First-principles data

Task: estimate the rev-vdW-DF2 result for SrPtSb(11-20) (P-6m2) (11.3 Å thin film).
Answer: work function Φ 3.94 eV

Task: estimate the DFT-HSE06 result for Fe4Pt2Pd2Ni(100) (C2/m) (10.7 Å thin film).
Answer: work function Φ 4.30 eV

Task: estimate the DFT-r2SCAN result for Cr4Ga(100) (I4/m) (9.5 Å thin film) (remark: doubtful).
Answer: work function Φ 4.01 eV

Q: What does DFT-HSE06 give for SrNi2In2(001) (C2/m) (9.6 Å thin film)?
A: The work function Φ is 3.91 eV.

Q: What does DFT-r2SCAN give for Sc2Cu2In(100) (P4/mbm) (14.3 Å thin film)?
A: The work function Φ is 3.41 eV.

Task: estimate the TM result for a slab model of the (010) surface of Pt2B (roughly 8 Å in thickness, outermost Pt sites occupied by Pd).
Answer: work function Φ 4.50 eV

Q: What does DFT-r2SCAN give for Zr2Ge(101) (I4/mcm) (10.4 Å thin film)?
A: The work function Φ is 3.38 eV.

Q: What does DFT-HSE06 give for CaSc4Ga5(110) (P4/mmm) (7.1 Å thin film)?
A: The work function Φ is 3.88 eV.